Task: estimate the r2SCAN+SOC result for NbRuRhAl in P4mm.
Answer: near-Fermi-level density of states (DOS, window half-width ≈ 0.2 eV) 0.597 states/eV per atom and ⟨vF⟩ 4.275 10⁵ m/s

Task: estimate the OFR2 result for O4TiZr(100) in P-421m, no. 113 (9.4 Å thick).
Answer: IP 7.30 eV

Task: estimate the r2SCAN-L result for CdNi4Yb in F-43m, no. 216 (remark: 4f moments left out).
Answer: near-Fermi-level density of states (DOS, window half-width ≈ 0.4 eV) 1.020 states/eV per atom and largest local magnetic moment (spin contribution) 0.228 μB

Task: estimate the PBEsol result for P at the Ge position in alpha-quartz GeO2 in P3121, no. 152 (1/9 substitution).
Answer: substitution energy E_sub -0.25 eV

Task: estimate the PBEsol result for C4Si3 in Imm2, no. 44.
Answer: near-Fermi-level density of states (DOS, window half-width ≈ 0.4 eV) 0.110 states/eV per atom

Task: estimate the PBEsol result for Al2Au2Y in I4/mmm, no. 139.
Answer: lowest optical phonon frequency at Γ (imaginary shown as negative) 69.61 cm⁻¹

Q: What does HSE03 give for Ni at the Cu position in CuHfPt6 in P4/mmm, no. 123 (1/4 substitution) (remark: doubtful)?
A: The net μ_spin per cell is 2.366 μB.

Task: estimate the r2SCAN+D4 result for AsCdPSr2 in Cmc21, no. 36.
Answer: mean atomic volume 27.8 Å³ per atom

Task: estimate the PET-MAD-S 1.6 (machine-learned potential) result for AlAs3Ga5N3(10-10) in P31m, no. 157 (16.0 Å thick).
Answer: surface energy -0.20 J/m2

Task: estimate the vdW-DF2 result for Ti8Al5Ga in Immm (remark: doubtful: it includes the strain energy of another functional's geometry).
Answer: formation energy -0.32 eV atom⁻¹

Q: What does PBEsol give for Ba2Si(001) in Pnma, no. 62 (10.0 Å thick)?
A: The IP is 2.11 eV.

Task: estimate the HSE06 result for Ge2O5Sr in P-1, no. 2.
Answer: onset energy of strong light absorption (abs. coeff. 10/μm) 5.459 eV, reflectance (589 nm) 9.710 %, RI at 589 nm 1.905, k at 589 nm 0.000, RI at 193 nm 2.196 and k at 193 nm 0.331

Q: What does r2SCAN give for Cl substituting for O in Sr3CaIrO6 in R-3c (1 in 24)?
A: The substitution energy E_sub is 1.54 eV.

Q: What does PBEsol give for Ti substituting for Al (site 1 of 2) in Ba2AlTaO6 in R-3m (1 in 4)?
A: The substitution energy E_sub is 0.00 eV.

Task: estimate the PBEsol result for Hf4Sb4Ta in I4/m, no. 87.
Answer: near-Fermi-level density of states (DOS, window half-width ≈ 0.4 eV) 0.729 states/eV per atom and ΔH_mix relative to Hf5Sb4 (I4/m) and Ta5Sb4 (I4/m) -37.95 meV/atom

Q: What does optB88-vdW give for Sb substituting for Se (site 3 of 4) in Ti2WMoSe8 in Imm2 (1 in 16) (remark: doubtful: it includes the strain energy of another functional's geometry)?
A: The substitution energy E_sub is 1.94 eV.